HSE03 predicts that Cd3Hg2S2Te3 in Cm has a calculated band gap of 0.42 eV.
r2SCAN gives monoclinic AlAs3Ga3Sb in Cm a calculated band gap of 0.38 eV.
optB88-vdW predicts that the orthorhombic Al2Au2Zn(010) surface in Pmmn (10.8 Å film) has a calculated band gap of 0.00 eV.
mBEEF predicts that the rhombohedral C2Mo2V(11-20) surface in R-3m (10.3 Å film) has a calculated band gap of 0.00 eV.